DFT results

According to r2SCAN meta-GGA, La6PtZn5 (space group No. 65) has an elastic constant (C11) of 91.7 GPa, an elastic constant (C12) of 33.4 GPa, an elastic constant (C13) of 42.0 GPa, an elastic constant (C22) of 92.0 GPa, an elastic constant (C23) of 41.4 GPa and an elastic constant (C33) of 84.1 GPa.